Computed values

Q: What does WC give for K2BiRuO6 [Fm-3m]?
A: The mean density of states in a window of roughly ±0.2 eV centred on E_F is 0.529 states/eV per atom, the spin polarization around the Fermi energy is 70.77 % and the largest on-site spin moment is 0.478 μB.

Q: What does PBEsol give for ScSbFe2O6 [R3] (remark: not the ground state)?
A: The total magnetic moment per atom is 0.80 Bohr magnetons per atom.

Q: What does PBEsol give for Y2Lu2O [P4/mmm]?
A: The ρ_ab (phonon-limited, 300 K) is 51.69 μΩ cm, the phonon resistivity ρ_ph parallel to c at room temperature is 55.88 μΩ cm, the electron-phonon interaction constant lambda is 0.575 and the mean free path of electrons at room temperature is 2.677 nm.

Q: What does r2SCAN give for ZrPdAl [P6_3/mmc] (cell parameters taken from ZrNiAl)?
A: The product of resistivity and electron mean free path along the c direction is 9.146 10⁻¹⁶ Ω m².

Q: What does PET-OMAD-S (machine-learned potential) give for Mg2PbGePAs3 [P1]?
A: The frequency of the lowest Γ-point optical mode (negative values denote imaginary frequencies) is 49.70 cm^-1.

Q: What does r2SCAN give for Ga2AlN2P [Imm2] (under biaxial strain of +0.5% in the (100) plane)?
A: The atomic volume is 13.8 Å³/atom.

Q: What does rigid-ion Morse (force field) give for Ba2ZrSnO6 [Fm-3m] (at 4.5 GPa)?
A: The atomic volume is 14.0 Å³/atom.

Task: estimate the PBEsol result for spinel ZnGa2O4 [Fd-3m] (+1.5% uniaxial strain along [110]).
Answer: frequency of the lowest Γ-point optical mode (negative values denote imaginary frequencies) 123.8 cm^-1